DFT results

We ran TM on the $\mathrm{Sn_{Ga}}$ defect (site 2 of 7) in InGa$_7$P$_5$As$_3$ in Pm, no. 6 (1 in 28) (remark: doubtful: it includes the strain energy of another functional's geometry) and found that its substitution energy E$_{sub}$ is 1.43 eV.
When Al$_2$InSb$_3$ in Cmc2$_1$, no. 36 is calculated with PET-OMAD-S+D3(BJ) (machine-learned potential), the enthalpy of formation is -0.01 eV per atom.
We ran DFT-PBEsol on SrCaNi$_4$Sn$_2$ in P$\bar{6}$m2, no. 187 and found that its density of states N(E) averaged over approximately E$_F$ ± 0.4 eV is 0.656 states/eV per atom.
When the $\mathrm{Rh_{Fe}}$ defect in K$_2$FeC$_4$O$_4$ in Fddd, no. 70 (1 in 4) is calculated with DFT-PBEsol, the net spin magnetisation per cell is 1 Bohr magnetons and the maximum atom-resolved spin moment is 0.051 Bohr magnetons.
When W$_3$S$_2$Te$_2$Se$_2$ in Imm2, no. 44 is calculated with r2SCAN+rVV10, the V/N is 22.1 Å³ per atom.
We ran DFT-PBEsol on BaLaSi$_2$ (100) in Cmcm, no. 63 (9.1 Å film) and found that its E$_{vac}$ − E$_F$ is 2.96 eV.
We ran DFT-r2SCAN on the $\mathrm{Bi_{Sn}}$ defect in RhSn$_2$ in Fm$\bar{3}$m, no. 225 (1 in 16) (remark: doubtful) and found that its substitution energy E$_{sub}$ is 0.49 eV.
We ran DFT-HSE06 on Ti$_2$Cr (101) in I4/mmm, no. 139 (11.6 Å film) and found that its computed band-gap energy is 0.00 eV.
We ran HSE06+D3 on F substituting for O (1-fold site) in VMoO5 in P4/n (10% F) and found that its computed max. energy gap near E$_F$ is 2.263 eV, its computed gap between the highest occupied and lowest unoccupied levels is 2.263 eV, its net spin magnetisation per cell is 3 Bohr magnetons and its maximum atom-resolved spin moment is 1.852 Bohr magnetons. Experiment gives undoped VMoO5 (P4/n) an optical gap of 0.9 eV (direct allowed plot, lower of two edges, photoacoustic spectroscopy).
When the $\mathrm{Sr_{Rb}}$ defect in Rb$_2$Cu$_2$ZrS$_4$ in P$\bar{1}$, no. 2 (1 in 6) is calculated with r2SCAN+SOC, the substitution energy E$_{sub}$ is -0.64 eV.
We ran PET-OMAD-S (machine-learned potential) on Rb$_2$TiBr$_4$I$_2$ (001) in C2/m, no. 12 (12.4 Å film) and found that its γ$_{surf}$ is 0.05 J m-2.
We ran PET-OMat-S (machine-learned potential) on ZrTi$_4$Pt in Cmmm, no. 65 and found that its enthalpy of formation is -0.35 eV per atom.